Simulation summary

compound  theory  remark  forward barrier Ea,fwd, referenced to the adsorbed reactant [eV]  saddle-point energy with respect to the gaseous reactant [eV]
NH3(a) → NH2(a) + H(a) on the Ru(10-11) facet  optB88-vdW//rev-vdW-DF2  the same calculation in rev-vdW-DF2 missed its lab check  0.93  -0.28